r2SCAN+rVV10 run on freestanding (101)-oriented rutile SnO2 (P42/mnm) film 6 cation layers thick, both surfaces substituted, each with 1 × (3 O → 2 N) per 27 Å² (remark: not checked against measurements) finished: mean bond length of N bound to 4 cations (inside the film) = 2.08 Å, mean Bader charge of N bound to 4 cations (inside the film) = -1.60 e
r2SCAN run on In-Ga-Zn oxide (amorphous, 5:1:3 metal atomic ratio), O atom (bonded to 3 In; 3.36 Å from the defect) at interstitial H (charge +1; as a hydroxyl; nearest metals In at 2.5 Å, In at 2.7 Å, Zn at 2.8 Å, In at 2.9 Å and In at 3.0 Å) (remark: not checked against measurements; a learned potential made the glass; without the cell's charged background, about 0.2 eV higher per unit of positive charge; with the core hole its sign may differ) finished: initial-state ΔBE(O 1s) vs. the O mean in the defect-free film = -0.04 eV, change in the atom's initial-state O 1s binding energy on introducing the defect = 0.01 eV
ωB97M-V//r2SCAN+rVV10 run on (0001) facet of LaF3, reaction LaBr2* + F* + HBr(g) → LaBr3* + HF(g) at a top La atom (originally bonded to 9 F), A = 1.33 nm² per surface cell (remark: not checked against measurements) finished: ligand uptake energy (negative = exothermic) = -0.22 eV
transition-state theory on RPBE//r2SCAN+rVV10 run on β-ZrF4 (100) facet, ligand transfer F* + BCl3 → Cl* + BFCl2, which hands Cl to a top Zr atom (originally bonded to 6 F; already with 2 Cl in place of as many F), A = 1.54 nm² per surface cell (remark: r2SCAN+rVV10 missed its lab check on barriers) finished: base-10 logarithm of the forward rate per unoccupied site in s⁻¹, from the gas at 1 Torr, 150 °C = -16.5, base-10 logarithm of the forward rate per unoccupied site in s⁻¹, from the gas at 1 Torr, 250 °C = -13.1, base-10 logarithm of the forward rate per unoccupied site in s⁻¹, from the gas at 1 Torr, 350 °C = -10.8